DFT results

[rev-vdW-DF2] adsorbed Cu cluster of size n = 5 on Si(110) whose top Si atoms each carry one H, lowest-lying isomer found, unreacted with the support (remark: the same calculation in r2SCAN+rVV10 missed its lab check; includes a change of depth between the clusters; a larger cell may hold a lower, longer shape; rests on an intact structure that is metastable against reacting with the surface): reaction energy for cluster(N) → cluster(N−1) + isolated adatom, all adsorbed = 0.67 eV
[r2SCAN+rVV10//rev-vdW-DF2] the reaction SiH2Cl2* → SiH2Cl* + Cl* on Si-terminated TaSi2(10-12) precovered with 7.9 Br per nm², 1.53 nm² cell (remark: not checked against measurements; the surface itself rearranges; an adsorbed state may be short-lived; it may split as it lands; the layer rearranges into a lower form than its reference; the layer rearranges into a higher form than its reference, and a lower one may exist; the layer has a lower arrangement that the search missed; may include a further rebuilding of the surface): ΔrE for separately adsorbed species = 0.83 eV